DFT results

According to rev-vdW-DF2, CH3C(CH3)N/Mo(110) has a shortest adsorbate-to-substrate C–Mo bond distance of 2.30 Å, a shortest adsorbate-to-substrate N–Mo bond distance of 2.06 Å, a C-C bond length of the adsorbed species of 1.51 Å and a d_C–N of the adsorbed species of 1.39 Å.